DFT results

Q: What does r2SCAN meta-GGA give for Cl-for-Si substitution at the fluorite CoSi2 Σ3 (112)[1-10] STGB (solute swapped for a Si atom 3.2 Å from the plane of the boundary, one per 1.04 nm² of boundary area) (remark: not checked against measurements)?
A: The E_seg vs. substitutional solute in bulk CoSi2 (E_seg < 0: segregation favored) is -0.19 eV.

Q: What does PBE0-D3(BJ)//ωB97X-D3(BJ) give for the gas-phase dissociative electron attachment e⁻ + Cr(CO)4(NCMe) → Cr(CO)3(NCMe)⁻ + CO (NCMe: acetonitrile) (remark: not checked against measurements; the double hybrid and the other functionals disagree)?
A: The reaction threshold energy from thermochemistry at 0 K is -0.31 eV.

Task: estimate the r2SCAN meta-GGA result for N incorporated on the O sublattice in corundum (Al2O3) (net spin moment: 1 μB for charge +4, 0 μB for charge +3) (remark: it has rearranged away from the named sites; the same atoms are lower as another defect; an unsure charge correction; one charge would lose its carrier to a band; this method missed its lab check).
Answer: transition level (4+/3+) above Ev -0.60 eV and transition level (4+/3+) below Ec 7.75 eV

Task: estimate the PBEsol on r2SCAN geometries result for an Rh atom inserted into amorphous Si2N2O (most stable site in each amorphous cell, cell-averaged) (remark: not checked against measurements; a learned potential made the glass; the guest binds to a flaw of the glass in some cells; this method may prefer other sites).
Answer: donor level (1+/0) above Ev 0.49 eV

Task: estimate the DD-r2SCAN + one-dimensional multiphonon theory with HSE06 coupling result for Si incorporated on the Hf sublattice adjacent to an O vacancy in monoclinic HfO2 (space group P2_1/c) (at the O site with 3 Hf neighbors (average distance 2.08 Å), spin moment 1 μB in the +1 charge state and 0 μB in the 0 charge state, with the +1 charge state in a metastable structure) (remark: one charge is never the lowest (negative U); depends on where the coupling is taken; such values missed their lab check badly, and real capture can be far faster).
Answer: direct multiphonon electron capture cross-section at 300 K, charge state +1 8.3e-16 cm²

Task: estimate the r2SCAN meta-GGA result for a single oxygen vacancy with 2 extra F near the amorphous HfO2/amorphous SiO2 heterointerface (model 2) (1.0 Å into the a-HfO2 from interface 1) (remark: one site in one model; a lower structure may be missing; not checked against measurements).
Answer: passivation energy with respect to molecular F2 for EF at midgap of amorphous HfO2 (exothermic < 0) -9.59 eV and passivation energy, 2 HF in and H2 out, exothermic < 0, Fermi level at amorphous HfO2 mid-gap -3.96 eV

Task: estimate the r2SCAN molecular dynamics result for one impact of a neutral 25 eV Ar atom on β-Si3N4 (0001) with surface densities of 6.0 Si–H and 6.0 NH per square nanometre (incidence: normal, impact parameters: 0.10 Å (H, 0.6 Å above origin) and 0.53 Å (N, 0.2 Å below origin), slab temperature: 0 K, depth origin: topmost host atom, positive downward) (remark: one trajectory, not a mean).
Answer: instantaneous depth of the bombarding particle 1.2 fs into the trajectory -3.58 Å, instantaneous depth of the bombarding particle 7.1 fs into the trajectory -2.93 Å, instantaneous depth of the bombarding particle 13 fs into the trajectory -2.29 Å, instantaneous depth of the bombarding particle 19.8 fs into the trajectory -1.59 Å, instantaneous depth of the bombarding particle 26.2 fs into the trajectory -1.09 Å and instantaneous depth of the bombarding particle 28.6 fs into the trajectory -0.93 Å

Task: estimate the r2SCAN meta-GGA result for an O atom (bonded to 1 In and 2 Ga; 2.88 Å from the defect) at an O vacancy holding two H (charge +2; as one H on metal and a hydroxyl; the missing O was bonded to 2 Ga and 1 Zn; nearest metals Ga at 1.7 Å, Zn at 2.1 Å, Ga at 2.9 Å, Ga at 3.1 Å and Zn at 3.3 Å) in amorphous indium gallium zinc oxide with an atomic ratio of In:Ga:Zn = 1:2:1 (remark: such values missed their lab check; a learned potential made the glass; includes a lasting rearrangement of the glass).
Answer: ¹⁷O quadrupole coupling constant (C_Q) 5.94 MHz and quadrupole asymmetry parameter η 0.62

Task: estimate the DFT (PBEsol) result for Ar diffusion in bulk Rh (remark: the same calculation in r2SCAN missed its lab check).
Answer: energy difference between substitutional Ar and the most stable state of Ar there 0.00 eV and energy of the Ar_Rh–V_Rh pair relative to the most stable Ar state there 0.62 eV

Q: What does HSE06 on r2SCAN geometries give for an O atom (bonded to 1 Ga and 2 Zn; 3.90 Å from the defect) at an O vacancy holding one H (charge -1; as H on metal; the missing O was bonded to 2 Ga and 2 Zn; nearest metals Ga at 1.8 Å, Zn at 2.1 Å, Zn at 2.1 Å, Ga at 2.4 Å and Ga at 3.3 Å) in amorphous Ga-Zn oxide (Ga:Zn = 2:1) (remark: such values missed their lab check; a learned potential made the glass; metals trap two of the electrons; includes a lasting rearrangement of the glass)?
A: The ¹⁷O quadrupole coupling constant (C_Q) is -4.64 MHz.

Q: What does rev-vdW-DF2 give for solid Zr(C5Me5)2H2 (molecular solid, space group P21212, 8 formula units in the primitive cell)?
A: The average Zr–C bond length is 2.521 Å, the shortest intermolecular carbon–hydrogen contact distance is 2.58 Å, the shortest intermolecular d(C···C) is 3.24 Å and the shortest intermolecular d(H···H) is 2.25 Å.

Q: What does HSE06-D3(BJ)//r2SCAN+rVV10 give for the reaction Zr(OiPr)2* + 2 F* → Zr vacancy + ZrF2(OiPr)2(g) at a top Zr atom (originally bonded to 6 F; already out on the surface, 6.4 Å from its lattice site) on F-terminated m-ZrO2(-111) (18.0 F nm⁻²) (reconstructed surface, 1.33 nm² cell) (remark: not checked against measurements; includes a rearrangement of the surface; the last uptake includes an O atom's return to its site; the surface has many rebuilt forms, and lower ones may exist; the surface is metastable, as it has a lower form)?
A: The etch product desorption energy is 3.40 eV.

Task: estimate the r2SCAN with semicore states result for an O atom (bonded to 3 In and 1 Ga at 1.91 to 2.46 Å) in amorphous In-Ga oxide (In:Ga = 2:1) (defect-free, quenched sample 4) (remark: such values missed their lab check; a learned potential made the glass; the sign means little, as η is near 1).
Answer: ¹⁷O quadrupole coupling constant (C_Q) -2.27 MHz

Task: estimate the TASK on r2SCAN geometries result for In2O3 (Ia-3) with H on 1.04% of the O sites (4.8×10²⁰ cm⁻³) (periodic array of neutral dopants, at the undoped r2SCAN lattice, no spin-orbit coupling) (remark: the same calculation in HSE06 missed its lab check).
Answer: Fermi energy measured from the top of the valence band 3.446 eV, energy upshift ΔE of the fundamental absorption edge 0.790 eV, m*_opt (electrons) 0.363 m_0 and Drude plasma frequency 1.35 eV

Q: What does r2SCAN ΔSCF on r2SCAN+rVV10 geometries give for a surface Ru atom (bonded to 9 Ru, and to 2 C of the adsorbate; 1.2 Å below the adsorbate-free surface's top heavy atom) beside intact adsorbed CpH on (2×2)-O_hcp/Ru(0001) at θ_O = 0.25 (at a coverage of 0.99/nm²) (remark: its lab check passed, but had no case like this; a bond of the surface opens)?
A: The EB(Ru 3d5/2) (EF = 0, calibrated to one experimental line) is 279.84 eV, the Ru 3d5/2 binding energy shift relative to the substrate peak is -0.15 eV, the Ru 3d5/2 CLS in the initial-state approximation, relative to the substrate peak is -0.17 eV and the Ru 3d5/2 core-level shift from the substrate line (final-state part only) is 0.02 eV.

Task: estimate the r2SCAN+rVV10 result for the reaction SiH3(NiPr2) → SiH3* + NiPr2* (dissociative adsorption) on GaAs(110) clean surface (1.35 nm² slab cell) (remark: not checked against measurements).
Answer: binding energy before reaction (negative if bound) -0.82 eV, energy of reaction, from isolated reactants to product -0.39 eV and ΔE_rxn from the separated reactants to the product, at the most favourable site found -0.44 eV

Q: What does r2SCAN meta-GGA give for polar orthorhombic (Pca21) Hf0.5Zr0.5O2 with Sr on 3.12% of the cation sites and compensating vacancies on 1.56% of the O sites ((001) film at -3% biaxial strain, one quasi-random Zr16Hf15SrO63 cell, lowest unconstrained path found for polarization reversal in 32 formula units) (remark: not checked against measurements; the path passes a structure below both polar states)?
A: The ferroelectric switching barrier is 25.3 meV per formula unit.

Task: estimate the r2SCAN+rVV10 result for a C atom (in C2H6O3P; bonded to 3 H and O; one of 2 alike) of the adsorbed product of the step O-H* + PO(OMe)3 → O-PO(OMe)2* + MeOH on OH-terminated α-cristobalite SiO2(101) bearing 4.9 single Si–OH groups per square nanometer (at a coverage of 0.61/nm²) (remark: the product may have lower forms).
Answer: carbon–hydrogen bond length 1.09 Å, carbon–oxygen bond length 1.45 Å and height h above the top non-H atom of the adsorbate-free slab 2.2 Å

Q: What does r2SCAN ΔSCF on r2SCAN+rVV10 geometries give for a surface Zn atom (bonded to 4 O; 1.3 Å below the adsorbate-free surface's top heavy atom; one of 2 alike) beside the adsorbed product of the step OH* + H2S → SH* + H2O on (0001) face of wurtzite-structure ZnO after hydroxylation, carrying 5.6 OH bridges per nm² (at a coverage of 0.92/nm²) (remark: its lab check passed, but had no case like this; the slab has an unscreened polarization field; the slab's own field lowers the top's lines by roughly 0.2 eV against the substrate's; the product may have lower forms)?
A: The Zn 2p3/2 binding energy shift relative to the substrate peak is 0.63 eV and the Zn 2p3/2 CLS in the initial-state approximation, relative to the substrate peak is 0.43 eV.

Q: What does rev-vdW-DF2 give for solid Tb(thd)3(C7H10N2) (C7H10N2 has SMILES CN(C)c1ccncc1) (molecular solid, space group P21, 2 formula units in the primitive cell) (remark: this method missed its lab check on differences between like compounds; this functional's sublimation energies depend on the pseudopotentials)?
A: The energy of sublimation in the static-lattice approximation is 218.5 kJ/mol, the molar enthalpy of sublimation at T = 298 K, taken as the electronic sublimation energy minus 2RT is 213.5 kJ/mol, the crystal dissociation energy into unrelaxed monomers is 239.9 kJ/mol and the energy change on relaxing an isolated molecule from its crystal geometry is -21.5 kJ/mol.

Task: estimate the LC-ωPBE-D3(BJ)/SMD//B3LYP-D4 result for the Si(NHSiH3)F2-NHSiH3 + 2 HF reaction in water (Si–N cleavage, silicon nitride cluster model) (with 3 extra water molecules treated explicitly, 1 mol L⁻¹ preassembled etchant, via an associative pathway) (remark: this method missed its lab check).
Answer: Gibbs free energy of association of the separated reactants into the reactant complex at 25 °C 32.0 kJ/mol, activation free energy ΔG‡ from the isolated reactants to TS1 at 25 °C (H transfer with formation of the Si-F bond) 45.7 kJ/mol, G(first intermediate, adduct) − G(separated reactants) at 25 °C 24.2 kJ/mol, free energy of intermediate 2 (an adduct) with respect to the isolated reactants at 25 °C -1.8 kJ/mol, ΔG(separated reactants → adduct IM3) at 25 °C 17.8 kJ/mol and G(INT4, adduct) − G(separated reactants) at 25 °C -37.1 kJ/mol

Q: What does RPBE give for diffusion of the pair of substitutional Cu and a vacancy on Ru sites along the Σ5 (310)[001] symmetric tilt grain boundary in CsCl-type RuAl (remark: not checked against measurements; may depend on the cell's width)?
A: The E_seg relative to the same defect in bulk RuAl (negative = bound) is -0.84 eV.

Q: What does RPBE//rev-vdW-DF2 give for the reaction Ni(iPr-amd)* → Ni* + iPr-amd* on Ni/Si-terminated NiSi(010) (axes b < a < c) (iPr-amd: N,N'-diisopropylacetamidinate) (remark: may include a sideways shift of the top layer, which this method favours)?
A: The Ea from the adsorbed reactant is 1.27 eV.

Q: What does HSE06//r2SCAN+rVV10 give for the reaction N(surface) + 3 HF(g) → 3 F(surface) + NH3(g) on GaN(10-10), initially unterminated, after 2.0 N/nm² were exchanged for 3 F each (lateral cell area of 0.99 nm²) (remark: not checked against measurements)?
A: The integral reaction energy at this coverage, averaged from zero coverage is -3.60 eV and the mean energy of reaction for raising the coverage from 1.0 per nm² to this value is -3.22 eV.